compound, system, theory, remark, axial hyperfine parameter b of ⁹¹Zr (defined by A∥ = a + 2b) [MHz]
monoclinic ZrO2, "complex of nitrogen substituting for oxygen and nitrogen substituting for oxygen, charge -1, spin 1/2, on the O site with 4 Zr at a mean 2.21 Å and the O site with 4 Zr at a mean 2.21 Å, about Ci symmetry, nucleus: Zr with 5 O at 2.07 to 2.30 Å and 2 N at 2.12 to 2.26 Å, 2.12 Å from the atom with the most spin, mean of 2 alike", DD-PBE0 on HSE06 geometries, this charge is never the stable one; the isotropic part lacks core polarization, -3.09